Simulation summary

Pb2TiSnO6 [P4/mmm] by GGA-PBEsol (remark: without LO-TO splitting) → highest optical phonon frequency at Γ 742 cm^-1
GeSSe [P3m1, no. 156] by PBE+D3 (remark: without LO-TO splitting) → highest optical phonon frequency at Γ 349 cm^-1
ScFe3Mn3Sn6 [P6mm], +0.75% biaxial strain in the (0001) plane by GGA-PBE → strain perpendicular to the (0001) plane -0.318 %
Sn2Ge2SeTe3 [Pm, no. 6], (001) biaxial strain, ε_∥ = +1%, ε_⊥ = 0 by r²SCAN+rVV10 → average distance from each atom to its closest neighbor 2.729 Å, minimum first-shell coordination distance d_min of Se 2.513 Å, maximum distance from Se to its first-shell neighbors 2.802 Å
Mg3Al4 [C2/m] by EAM (force field) (remark: doubtful: it relaxed to a cell whose proportions differ from the given one's by over 8%; without LO-TO splitting) → highest optical phonon frequency at Γ 314 cm^-1
W3MoTe8 [Pmm2, no. 25], (010) in-plane biaxial strain of +1.5% by rev-vdW-DF2 (remark: doubtful) → CBM effective mass 1.11 m_0
ZrSnTe4, atomically thin sheet by r²SCAN → E_vac − E_F 5.52 eV
InGa3S4 [P3m1, no. 156] by PET-OMat-S+D3(BJ) (machine-learned potential) → C44 10.80 GPa, Poisson's ratio from the Hill-averaged bulk and shear moduli 0.240
4H-SiC, input structure: variant 1 in space group P63mc by non-SCC DFTB (tight binding) → total energy with respect to the R3m structure 0.88 meV atom⁻¹
zinc-blende GaN, -1.5% uniaxial deformation along [111] by HSE06@PBE → calculated minimum direct band gap 2.747 eV; vs observed: unstrained GaN (β, F-43m): band gap 3.23 eV (300 K, direct)
Al2S3 [Cc, no. 9], in the Ga2S3 lattice by HSE06@PBE → calculated VBM–CBM gap 3.83 eV; vs observed: unstrained Al2S3 (wurtzite): band gap 4.1 eV (298 K)
LaMnSi2O7 [Cmme, no. 67] by r²SCAN → largest atomic spin magnetic moment 3.740 Bohr magnetons
MoCrS4 [P-6m2, no. 187] by optB86b-vdW (remark: doubtful: it includes the strain energy of another functional's geometry) → E_f -0.92 eV per atom
GePbCSn [P3m1] by GGA-PBEsol → DOS within ~0.2 eV of E_F 0.504 states/eV per atom, mean Fermi velocity ⟨v_F⟩ 6.682 10⁵ m/s
Ru2B3 [P63/mmc, no. 194], (0001) in-plane biaxial strain of -0.5% by GGA-PBEsol (remark: without LO-TO splitting) → highest optical phonon frequency at Γ 732 cm^-1
MgHg2SeTe2 [P3m1, no. 156] by PET-MAD-S 1.6 (machine-learned potential) → minimum optical phonon frequency ω_min at the Γ point (imaginary modes negative) 10.84 cm^-1
Hf2P2S [P-3m1, no. 164] by PET-OMAD-S+D3(BJ) (machine-learned potential) (remark: doubtful: it relaxed to a cell whose proportions differ from the given one's by over 8%) → minimum optical phonon frequency ω_min at the Γ point (imaginary modes negative) -40.45 cm^-1
Cu6Hg3As4S12 [R3], +3% uniaxial strain along [0001] by GGA-PBEsol → minimum optical phonon frequency ω_min at the Γ point (imaginary modes negative) 36.96 cm^-1
BiOBr [Pnma], +1.5% biaxial strain in the (001) plane by r²SCAN → m_h* (harmonic average over directions) 1.114 m_0, strain energy per atom 2.540 meV atom⁻¹, mean in-plane stress σ_∥ (positive = tensile) 1.174 GPa
merenskyite (PdTe2) by LDA → bulk resistivity × MFP, basal plane 11.90 10⁻¹⁶ Ω m², c-axis resistivity–mean free path product 13.13 10⁻¹⁶ Ω m²
Ga2AlAs3 [P3m1], -2.4% biaxial strain in the (10-10) plane by GW (G₀W₀@PBE) → calculated minimum direct band gap 1.296 eV
Mn6O [P-31m, no. 162] by CHGNet 0.3.0 (machine-learned potential) (remark: doubtful: it relaxed to a cell whose proportions differ from the given one's by over 8%) → C44 49.30 GPa, Poisson's ratio from the Hill-averaged bulk and shear moduli 0.380, polycrystalline longitudinal sound velocity 5.982 km/s, transverse elastic wave velocity in the polycrystal 2.634 km/s, Debye temperature from elastic constants 407.1 K
Mg4Cl5F3 [P-43m, no. 215] by PET-MAD-S 1.6 (machine-learned potential) → minimum optical phonon frequency ω_min at the Γ point (imaginary modes negative) -196.4 cm^-1
tetragonal WO3 [P4/nmm, no. 129], (001) in-plane biaxial strain of -2% by GGA-PBE (remark: doubtful) → m_h* (harmonic average over directions) 1.532 m_0